Relaxed structures from a DFT study of V on Si's site at the C core of the 30° Shockley partial in SiC (F-43m)

They can include metastable forms and reference structures, such as a clean host or a free molecule. Learned potentials proposed many of the starting structures, and made any amorphous part.

The defect in the dipole's cell (C288Si287V, charge +1), relaxed in r2SCAN:
576
Lattice="16.4965 -15.1155 0.7512 15.6266 15.1155 -0.6638 0 0 12.3218" pbc="T T T"
C 9.609 7.23 -0.272
Si 20.341 5.344 -0.167
C 20.322 7.225 -0.172
Si 11.406 7.855 -0.188
Si 22.092 7.855 -0.229
C 11.424 9.748 -0.167
C 16.854 2.197 -0.055
Si 13.277 2.827 -0.093
Si 18.618 2.829 -0.08
C 13.224 4.711 -0.142
C 18.573 4.713 -0.124
Si 15.006 5.337 -0.122
C 14.987 7.224 -0.132
Si 16.767 7.847 -0.128
C 16.771 9.736 -0.103
Si 13.22 10.371 -0.106
Si 18.546 10.353 -0.124
C 18.566 12.244 -0.07
Si 11.672 0.303 0.037
C 13.269 12.262 -0.036
Si 15.065 12.897 -0.017
C 9.973 -0.359 0.104
Si 9.993 -2.252 0.222
Si 20.633 -2.188 0.179
C 22.52 -5.334 0.319
C 24.322 -2.761 0.334
Si 8.254 -4.822 0.363
Si 24.315 -4.681 0.388
C 8.274 -2.995 0.35
C 6.463 -5.392 0.452
Si 4.702 -2.27 0.535
C 4.739 -0.36 0.63
Si 26.149 -2.174 0.654
C 31.684 -0.321 0.847
Si 3.036 0.327 0.757
Si 29.926 0.318 0.898
C 3.231 2.209 0.915
C 26.304 -0.286 0.956
Si 5.041 2.814 0.957
Si 26.523 2.894 1.137
C 5.102 4.704 1.067
C 7.374 -0.515 1.151
C 26.545 4.766 1.169
Si 6.909 5.321 1.191
Si 8.71 7.874 1.242
C 8.786 2.152 1.319
C 24.752 2.348 1.257
C 10.527 4.704 1.329
Si 22.995 5.386 1.286
C 22.983 7.255 1.295
Si 10.576 2.816 1.383
Si 21.272 2.844 1.401
C 15.904 4.71 1.427
C 21.236 4.728 1.365
Si 12.318 5.337 1.381
Si 17.678 5.338 1.416
C 12.305 7.226 1.366
C 17.658 7.223 1.407
Si 19.432 7.845 1.379
Si 14.094 7.852 1.406
C 14.106 9.742 1.433
C 19.43 9.73 1.4
Si 15.891 10.367 1.449
C 23.088 -0.31 1.491
C 14.181 2.195 1.472
C 19.516 2.205 1.465
Si 15.954 2.825 1.473
C 15.933 12.259 1.511
Si 17.715 12.89 1.499
C 12.523 -0.324 1.615
C 17.845 -0.318 1.582
Si 9.008 0.284 1.56
Si 14.281 0.31 1.581
Si 19.601 0.32 1.55
Si 24.727 0.529 1.592
C 14.402 -12.902 1.694
Si 16.182 -12.27 1.674
C 16.231 -10.381 1.732
Si 18.015 -9.752 1.744
Si 16.22 -4.718 1.738
C 16.172 -2.834 1.687
Si 12.611 -2.21 1.703
Si 17.943 -2.203 1.683
Si 12.689 -9.736 1.779
C 12.69 -7.855 1.796
C 18.032 -7.864 1.766
Si 14.464 -7.23 1.765
Si 19.819 -7.238 1.802
C 14.446 -5.346 1.751
C 19.811 -5.348 1.781
Si 10.889 -4.735 1.813
Si 21.598 -4.712 1.83
C 10.853 -2.851 1.775
C 21.557 -2.824 1.764
Si 7.358 -2.322 1.833
Si 23.334 -2.159 1.785
C 23.416 -7.888 1.921
Si 9.136 -7.25 1.895
C 9.124 -5.379 1.906
C 25.22 -5.331 1.965
Si 5.575 -4.776 2.009
C 5.586 -2.89 2.035
Si 27.026 -4.726 2.113
V 5.811 0.257 2.115
C 27.066 -2.833 2.189
Si 28.883 -2.216 2.264
C 2.19 -0.327 2.284
Si 0.434 0.317 2.33
C 29.03 -0.322 2.417
Si 27.296 0.324 2.505
C 5.991 2.162 2.53
C 27.379 2.225 2.646
Si 25.661 5.385 2.731
Si 7.845 2.757 2.796
Si 23.89 2.947 2.825
C 7.816 4.667 2.77
C 23.877 4.8 2.815
Si 9.614 5.326 2.843
C 9.609 7.229 2.809
C 22.164 2.224 2.941
C 13.22 4.707 2.939
Si 20.343 5.347 2.913
C 14.988 7.224 2.949
C 20.324 7.23 2.908
Si 11.406 7.856 2.893
Si 22.094 7.863 2.852
C 11.421 9.751 2.914
Si 22.224 0.332 3.041
C 11.483 2.185 2.966
C 16.856 2.197 3.024
Si 13.27 2.82 2.991
Si 18.62 2.83 3
C 18.574 4.715 2.956
Si 15.005 5.336 2.959
Si 16.769 7.85 2.953
C 16.777 9.74 2.977
Si 13.216 10.372 2.976
Si 18.556 10.362 2.959
C 13.26 12.264 3.048
C 18.597 12.26 3.01
C 15.19 -0.32 3.125
C 20.486 -0.31 3.118
Si 11.585 0.304 3.128
Si 16.946 0.312 3.108
Si 15.054 12.897 3.067
C 17.059 -12.904 3.204
Si 18.849 -12.269 3.217
C 13.51 -2.839 3.242
C 18.854 -2.833 3.248
Si 15.272 -2.205 3.214
C 9.777 -0.342 3.204
Si 13.527 -12.265 3.253
C 13.567 -10.375 3.304
C 18.905 -10.383 3.286
Si 20.699 -9.761 3.345
Si 15.344 -9.747 3.282
C 15.354 -7.86 3.302
Si 11.802 -7.235 3.348
Si 17.134 -7.233 3.302
C 11.785 -5.356 3.338
C 17.12 -5.346 3.287
Si 13.553 -4.723 3.292
Si 18.902 -4.719 3.304
Si 9.945 -2.22 3.307
Si 20.629 -2.194 3.264
C 10.032 -7.865 3.409
C 20.722 -7.867 3.356
Si 22.517 -7.237 3.432
C 22.522 -5.331 3.398
Si 8.218 -4.74 3.45
C 8.177 -2.814 3.445
C 24.331 -2.75 3.411
C 6.455 -5.374 3.533
Si 24.318 -4.677 3.467
Si 4.759 -2.257 3.63
Si 26.179 -2.185 3.732
C 4.916 -0.357 3.759
Si 3.119 0.311 3.826
C 31.654 -0.322 3.933
C 26.42 -0.318 4.048
Si 29.903 0.319 3.989
Si 24.774 0.527 3.957
C 3.259 2.203 3.994
Si 5.062 2.826 4.077
C 5.103 4.714 4.139
Si 26.537 2.902 4.222
C 24.781 2.342 4.342
C 26.551 4.771 4.25
Si 6.908 5.324 4.272
Si 8.71 7.876 4.322
C 8.752 2.129 4.421
C 10.519 4.694 4.412
C 21.234 4.729 4.445
Si 22.993 5.389 4.373
C 12.303 7.223 4.445
C 22.982 7.257 4.375
C 14.183 2.195 4.549
C 19.512 2.205 4.545
Si 10.56 2.801 4.473
Si 21.268 2.846 4.484
C 15.904 4.71 4.507
Si 12.315 5.331 4.463
Si 17.679 5.337 4.496
C 17.658 7.222 4.488
Si 14.093 7.85 4.486
Si 19.431 7.846 4.46
C 14.106 9.74 4.512
C 19.428 9.728 4.484
Si 15.891 10.367 4.528
C 23.197 -0.273 4.596
Si 14.284 0.309 4.641
Si 19.589 0.32 4.64
Si 15.955 2.825 4.552
C 15.934 12.259 4.585
Si 17.716 12.894 4.574
C 12.528 -0.327 4.661
C 17.837 -0.318 4.667
C 14.394 -12.901 4.775
Si 16.176 -12.268 4.756
C 16.228 -10.379 4.813
Si 18.012 -9.748 4.826
C 18.032 -7.86 4.846
Si 14.465 -7.23 4.847
C 14.446 -5.346 4.834
Si 16.22 -4.718 4.82
C 10.853 -2.856 4.829
C 16.171 -2.834 4.769
C 21.574 -2.809 4.843
Si 12.61 -2.213 4.769
Si 17.94 -2.203 4.766
Si 8.929 0.263 4.819
Si 12.693 -9.734 4.861
C 12.692 -7.854 4.879
Si 19.82 -7.233 4.883
C 19.815 -5.342 4.862
Si 10.889 -4.738 4.879
Si 21.604 -4.704 4.91
Si 23.363 -2.14 4.873
C 23.417 -7.885 4.999
Si 9.136 -7.251 4.956
C 9.125 -5.382 4.951
C 25.219 -5.33 5.046
Si 5.572 -4.774 5.101
Si 7.336 -2.298 5.1
Si 27.024 -4.726 5.198
C 5.577 -2.902 5.151
C 27.061 -2.834 5.283
C 2.19 -0.323 5.334
Si 28.876 -2.209 5.353
Si 0.438 0.318 5.39
Si 5.721 0.303 5.394
C 29.006 -0.315 5.521
Si 27.249 0.337 5.605
C 5.956 2.182 5.612
C 7.338 -0.489 5.676
C 27.378 2.23 5.733
Si 25.656 5.387 5.811
Si 7.802 2.767 5.878
Si 23.896 2.906 5.894
C 7.808 4.675 5.851
C 23.88 4.778 5.89
Si 9.608 5.326 5.924
C 9.609 7.231 5.889
Si 22.092 7.857 5.932
C 11.501 2.186 6.044
C 22.161 2.225 6.016
C 13.224 4.711 6.019
C 18.573 4.713 6.037
Si 15.006 5.337 6.04
Si 20.341 5.345 5.994
C 14.987 7.224 6.029
C 20.322 7.225 5.989
Si 16.767 7.849 6.033
Si 11.406 7.855 5.973
C 11.424 9.748 5.994
Si 18.547 10.359 6.039
Si 22.258 0.343 6.104
C 16.854 2.197 6.105
Si 13.276 2.826 6.069
Si 18.618 2.829 6.081
C 16.771 9.737 6.058
Si 13.219 10.371 6.055
C 18.568 12.248 6.091
C 13.268 12.262 6.126
Si 15.064 12.898 6.146
C 15.174 -0.319 6.208
C 20.503 -0.304 6.182
Si 11.669 0.301 6.197
Si 16.936 0.311 6.19
C 17.06 -12.903 6.278
Si 13.526 -12.265 6.338
Si 18.852 -12.269 6.296
C 13.5 -2.835 6.322
C 18.857 -2.83 6.327
Si 15.266 -2.204 6.295
Si 20.633 -2.188 6.34
C 9.973 -0.362 6.268
C 13.567 -10.375 6.386
C 18.905 -10.381 6.362
Si 20.699 -9.76 6.423
Si 15.344 -9.747 6.364
C 15.355 -7.86 6.383
C 20.722 -7.866 6.437
Si 11.798 -7.232 6.429
Si 17.135 -7.232 6.383
C 11.776 -5.35 6.419
C 17.122 -5.346 6.368
Si 13.548 -4.72 6.372
Si 18.903 -4.717 6.384
Si 9.99 -2.253 6.384
C 10.023 -7.853 6.489
Si 22.516 -7.238 6.513
C 22.52 -5.332 6.479
Si 8.253 -4.818 6.524
Si 24.315 -4.68 6.549
C 8.273 -2.995 6.515
C 24.322 -2.76 6.495
C 6.463 -5.392 6.613
Si 4.703 -2.236 6.71
Si 26.149 -2.173 6.815
C 4.73 -0.337 6.829
Si 3.042 0.322 6.914
C 31.68 -0.321 7.01
C 26.305 -0.285 7.117
Si 29.925 0.318 7.061
C 3.235 2.213 7.079
Si 5.053 2.828 7.144
C 5.098 4.717 7.223
Si 26.523 2.894 7.298
C 26.545 4.766 7.33
C 7.368 -0.501 7.421
C 24.752 2.348 7.418
Si 6.905 5.324 7.353
Si 22.995 5.386 7.447
Si 8.71 7.876 7.403
C 8.786 2.147 7.477
Si 10.57 2.813 7.545
C 10.526 4.703 7.49
C 21.236 4.728 7.525
Si 12.317 5.336 7.543
C 12.305 7.226 7.526
C 22.984 7.255 7.455
Si 19.432 7.848 7.54
C 14.181 2.195 7.632
C 19.516 2.204 7.626
Si 15.954 2.825 7.634
Si 21.272 2.844 7.562
C 15.904 4.711 7.588
Si 17.679 5.338 7.577
C 17.658 7.223 7.568
Si 14.094 7.852 7.567
C 14.106 9.742 7.594
C 19.431 9.731 7.56
Si 15.891 10.368 7.609
C 17.844 -0.318 7.743
C 23.088 -0.31 7.652
Si 9.004 0.271 7.724
Si 14.282 0.31 7.74
Si 19.6 0.32 7.711
C 15.933 12.26 7.672
Si 17.717 12.893 7.659
Si 16.181 -12.269 7.836
C 16.172 -2.833 7.847
Si 17.943 -2.203 7.844
C 12.526 -0.325 7.774
Si 24.728 0.529 7.753
C 14.401 -12.901 7.855
C 16.23 -10.38 7.894
Si 18.014 -9.751 7.907
Si 12.689 -9.736 7.94
C 18.031 -7.862 7.927
Si 14.464 -7.23 7.926
C 14.446 -5.346 7.912
C 19.811 -5.346 7.943
Si 16.22 -4.718 7.898
C 10.856 -2.853 7.935
C 21.557 -2.823 7.925
Si 12.612 -2.21 7.862
Si 23.334 -2.158 7.946
C 12.69 -7.855 7.957
Si 19.818 -7.235 7.964
Si 10.889 -4.737 7.973
Si 21.598 -4.71 7.991
Si 7.359 -2.306 7.995
C 23.416 -7.884 8.081
Si 9.136 -7.25 8.055
C 9.126 -5.381 8.065
C 25.221 -5.33 8.126
Si 5.575 -4.767 8.168
C 5.59 -2.892 8.196
Si 27.026 -4.725 8.274
Si 5.801 0.278 8.276
C 27.066 -2.833 8.35
Si 28.883 -2.216 8.425
C 2.188 -0.326 8.444
Si 0.438 0.317 8.492
C 29.031 -0.322 8.58
Si 27.296 0.324 8.667
C 5.99 2.154 8.668
C 27.378 2.225 8.808
Si 7.82 2.75 8.94
C 7.814 4.666 8.928
Si 25.661 5.385 8.892
Si 23.89 2.947 8.986
C 23.877 4.8 8.976
Si 9.609 5.324 9.002
C 9.609 7.229 8.97
Si 22.095 7.863 9.011
C 11.484 2.184 9.126
C 22.164 2.224 9.102
C 13.221 4.707 9.1
C 18.575 4.715 9.116
Si 15.004 5.336 9.12
Si 20.343 5.347 9.073
C 14.988 7.224 9.109
C 20.324 7.229 9.068
Si 16.769 7.85 9.113
Si 11.405 7.856 9.053
C 16.778 9.74 9.138
C 11.421 9.751 9.075
Si 13.216 10.372 9.136
Si 18.557 10.364 9.117
Si 22.224 0.332 9.202
C 16.857 2.197 9.185
Si 13.27 2.821 9.151
Si 18.62 2.83 9.16
C 13.26 12.264 9.209
C 18.601 12.258 9.169
Si 15.056 12.897 9.227
C 15.191 -0.32 9.287
C 20.486 -0.31 9.279
Si 11.592 0.303 9.287
Si 16.946 0.312 9.269
C 17.059 -12.903 9.364
Si 13.527 -12.264 9.415
Si 18.851 -12.271 9.376
C 18.905 -10.382 9.447
Si 15.344 -9.747 9.443
C 17.12 -5.346 9.448
C 13.511 -2.839 9.403
C 18.854 -2.832 9.41
Si 15.273 -2.205 9.375
Si 20.629 -2.194 9.425
C 9.799 -0.345 9.363
C 13.567 -10.375 9.465
Si 20.699 -9.758 9.503
C 15.354 -7.86 9.463
C 20.722 -7.864 9.518
Si 11.802 -7.235 9.509
Si 17.134 -7.232 9.464
C 11.786 -5.357 9.499
Si 13.553 -4.723 9.453
Si 18.901 -4.719 9.466
Si 9.949 -2.222 9.466
C 10.032 -7.865 9.569
Si 22.517 -7.236 9.593
C 22.522 -5.329 9.56
Si 8.221 -4.743 9.607
Si 24.319 -4.676 9.628
C 8.184 -2.825 9.601
C 24.332 -2.75 9.572
C 6.457 -5.376 9.692
Si 4.765 -2.246 9.779
Si 26.179 -2.185 9.893
C 4.945 -0.349 9.873
Si 3.144 0.307 9.969
C 31.658 -0.323 10.096
Si 24.774 0.527 10.119
C 26.42 -0.318 10.209
Si 29.906 0.319 10.151
C 3.261 2.199 10.151
Si 5.07 2.815 10.204
C 5.105 4.708 10.295
Si 26.537 2.902 10.383
C 26.55 4.771 10.412
Si 6.908 5.323 10.427
C 24.781 2.342 10.504
Si 22.993 5.389 10.534
C 22.982 7.257 10.535
Si 8.709 7.875 10.482
C 8.753 2.127 10.575
Si 10.558 2.8 10.63
Si 21.268 2.845 10.645
C 10.519 4.694 10.572
C 21.234 4.729 10.606
Si 12.314 5.331 10.623
C 12.303 7.223 10.606
C 17.657 7.222 10.649
Si 14.093 7.85 10.646
Si 19.431 7.844 10.62
C 19.428 9.727 10.644
C 14.184 2.195 10.71
C 19.512 2.205 10.706
Si 15.955 2.825 10.712
C 15.905 4.71 10.667
Si 17.679 5.337 10.657
C 14.107 9.741 10.672
Si 15.892 10.367 10.687
C 15.936 12.26 10.746
Si 17.72 12.892 10.728
C 12.532 -0.327 10.824
C 17.837 -0.318 10.828
C 23.197 -0.273 10.757
Si 14.286 0.31 10.803
Si 19.589 0.32 10.801
C 14.394 -12.901 10.936
Si 16.176 -12.268 10.915
C 16.171 -2.834 10.931
Si 12.612 -2.212 10.93
Si 17.94 -2.203 10.927
C 16.228 -10.379 10.974
Si 12.693 -9.733 11.022
Si 18.013 -9.748 10.986
C 12.692 -7.853 11.04
C 18.032 -7.86 11.008
Si 14.465 -7.229 11.008
Si 19.82 -7.234 11.044
C 14.445 -5.346 10.995
C 19.815 -5.343 11.024
Si 10.89 -4.739 11.041
Si 16.219 -4.718 10.981
C 10.856 -2.857 10.991
C 21.574 -2.81 11.005
Si 23.363 -2.14 11.034
Si 8.947 0.263 10.956
Si 9.136 -7.252 11.117
C 9.126 -5.383 11.112
Si 21.604 -4.704 11.071
C 23.417 -7.886 11.159
C 25.219 -5.33 11.207
Si 7.347 -2.313 11.239
Si 5.573 -4.779 11.257
C 5.582 -2.906 11.304
Si 27.024 -4.726 11.359
C 27.061 -2.834 11.444
Si 28.876 -2.21 11.514
C 2.21 -0.324 11.49
Si 0.447 0.317 11.549
Si 5.744 0.294 11.501
C 29.006 -0.315 11.682
C 7.36 -0.501 11.796
Si 27.249 0.337 11.767
C 5.96 2.175 11.763
C 27.378 2.23 11.894
Si 7.805 2.768 12.028
C 7.809 4.674 12.009
Si 25.656 5.387 11.972
Si 23.896 2.906 12.055
C 23.88 4.779 12.051
Si 9.609 5.326 12.083
C 11.501 2.187 12.204
C 22.161 2.225 12.177
C 20.503 -0.304 12.343
Si 22.258 0.343 12.265
C 17.062 -12.904 12.438
Si 18.852 -12.272 12.444
C 15.174 -0.319 12.37
Si 16.937 0.311 12.352
Si 13.526 -12.265 12.499
C 13.567 -10.376 12.547
C 18.907 -10.385 12.522
Si 15.345 -9.748 12.524
C 15.355 -7.86 12.544
Si 17.135 -7.233 12.544
C 17.122 -5.346 12.529
Si 13.548 -4.72 12.534
Si 18.903 -4.717 12.545
C 13.5 -2.835 12.485
C 18.857 -2.831 12.488
Si 15.266 -2.204 12.456
Si 20.702 -9.768 12.577
C 20.723 -7.873 12.599
Si 11.798 -7.231 12.59
C 11.776 -5.35 12.581
C 10.023 -7.853 12.65
Si 22.517 -7.241 12.673
